W_6 on clean monoclinic WO3(001), lowest-energy structure found, unreacted with the surface by DFT-PBEsol (remark: the same calculation in r2SCAN+rVV10 missed its lab check; rests on an intact structure that is metastable against reacting with the surface) => energy per atom relative to the bulk metal 2.11 eV, binding energy per atom against free atoms (positive if bound) 7.03 eV, energy to split into adsorbed clusters of 3 and 3 atoms -0.34 eV
a 2-atom Al cluster on TiN(111), with a full layer of F in the places of the next N, lowest form found, unreacted with the surface by DFT-PBEsol (remark: the same calculation in r2SCAN+rVV10 missed its lab check; rests on an intact structure that is metastable against reacting with the surface; an idealized termination) => energy per atom relative to the bulk metal 2.60 eV, binding energy per atom against free atoms (positive if bound) 1.21 eV
Ti_3 on clean monoclinic HfO2(-111), lowest-energy structure found, unreacted with the surface by r2SCAN+rVV10 (remark: this method missed its lab check) => energy per atom relative to the bulk metal 1.35 eV, binding energy per atom against free atoms (positive if bound) 3.52 eV